DFT results

Formula	Symmetry	Case	Functional	Result
MnFeGe2	P6/mmm	+1% biaxial strain parallel to (0001), zero out-of-plane strain	DFT (LDA)	average nearest-neighbor distance 2.437 Å; shortest Ge–X distance (X in the first shell) 2.427 Å; maximum first-shell Ge–neighbour separation r_max 2.473 Å
ordered Ta0.25Nb0.75C	Cmmm	with the lattice vectors of TaNb3N4	DFT (PBE)	average nearest-neighbor distance 2.206 Å; avg. NN distance at the C site (6 neighbors) 2.210 Å
TaMoCo3Ni3	Pm	-2.25% biaxial strain parallel to (001), zero out-of-plane strain	DFT (PBE)	average nearest-neighbor distance 2.451 Å; shortest Mo–X distance (X in the first shell) 2.482 Å; maximum first-shell Mo–neighbour separation r_max 2.603 Å
ordered NaAuTe0.5Se0.5	Amm2	with the lattice vectors of Ag2Au2TeSe	DFT (PBE)	average nearest-neighbor distance 2.798 Å; avg. NN distance at the Na site (2 neighbors) 3.226 Å
InSb3Te6	-	sheet	DFT (PBEsol)	average nearest-neighbor distance 2.972 Å; z_max − z_min of the atomic positions 7.296 Å; cell parameter a 4.242 Å; lattice parameter b 7.291 Å; avg. NN distance at the In site (6 neighbors) 3.003 Å
RbLaZr2O6	Amm2	+2.4% biaxial strain parallel to (001), zero out-of-plane strain	DFT (PBE)	average nearest-neighbor distance 2.216 Å; shortest Zr–X distance (X in the first shell) 2.080 Å; maximum first-shell Zr–neighbour separation r_max 2.200 Å
TiMoSe4	P-6m2	+1.5% [0001] uniaxial strain, lateral dimensions fixed	PBE+D3(BJ)	average nearest-neighbor distance 2.541 Å; shortest Mo–X distance (X in the first shell) 2.543 Å; maximum first-shell Mo–neighbour separation r_max 2.543 Å
OsNi2Si	Fm-3m	with the lattice vectors of FeNi2Si	DFT (PBEsol)	average nearest-neighbor distance 2.414 Å; avg. NN distance at the Os site (8 neighbors) 2.414 Å
ScSn3Si4	Pm-3m	+1.5% biaxial strain parallel to (001), zero out-of-plane strain	DFT (PBE)	average nearest-neighbor distance 2.815 Å; shortest Sc–X distance (X in the first shell) 2.815 Å; maximum first-shell Sc–neighbour separation r_max 2.857 Å
NiSi2	Fm-3m	-3% [001] uniaxial strain, lateral dimensions fixed	DFT (PBEsol)	average nearest-neighbor distance 2.310 Å; shortest Si–X distance (X in the first shell) 2.310 Å; maximum first-shell Si–neighbour separation r_max 2.310 Å
MgNiClBr3	-	atomically thin sheet	DFT (PBEsol)	average nearest-neighbor distance 2.478 Å; z_max − z_min of the atomic positions 2.901 Å; cell parameter a 3.656 Å; lattice parameter b 6.330 Å; avg. NN distance at the Ni site (6 neighbors) 2.500 Å
FePtPd2Ni4	Pmm2	+1% biaxial strain parallel to (010), zero out-of-plane strain	DFT (PBEsol)	average nearest-neighbor distance 2.521 Å; shortest Pt–X distance (X in the first shell) 2.624 Å; maximum first-shell Pt–neighbour separation r_max 2.749 Å